Simulation summary

transition-state theory on optB88-vdW//r²SCAN+rVV10 predicts that the reaction [C6H6N]* + Hf(OiPr)4 → OiPr* + [C6H6N]Hf(OiPr)3 (Hf(OiPr)4 = tetraisopropoxohafnium) at a full inhibitor layer of aniline (bound by aniline + OH* → C6H6N* + H2O; 4.2 per nm²), less one molecule per cell, on a-HfO2 (6.7 OH/nm²) (cell footprint 1.19 nm², gas pressure set to 10 Pa) (remark: not checked against measurements; in the adsorbed product the ligand only bridges to the surface; one patch of a glass that a learned potential made; the separated products may be too high; with estimated vibrations) has an activation energy from the local Arrhenius slope for gaseous product desorption at 250 °C of 1.29 eV and a log10 of the rate coefficient for desorption of the gaseous product in s⁻¹ at 250 °C of 9.6.
transition-state theory on r²SCAN+rVV10 gives the reaction C3H9Si* + HNMe2 → C5H15NSi + H* (HNMe2 = dimethylamine) at a full inhibitor layer of (dimethylamino)trimethylsilane (bound by SiMe3(NMe2) + H* → SiC3H9* + C2H7N; 0.7 per nm²) on methylated amorphous SiO2 with 2.8 Si-CH3/nm² and 1.4 OH/nm² (model of SiOCH) (cell footprint 1.45 nm², gas pressure set to 10 Pa) (remark: this method missed its lab check on layers' densities and losses; one patch of a glass that a learned potential made; the slab may have a lower form) an activation energy from the local Arrhenius slope for gaseous product desorption at 250 °C of 0.68 eV, a log10(A_des / s⁻¹) for the gaseous product at 250 °C of 18.2 and a log10 of the rate coefficient for desorption of the gaseous product in s⁻¹ at 250 °C of 11.6.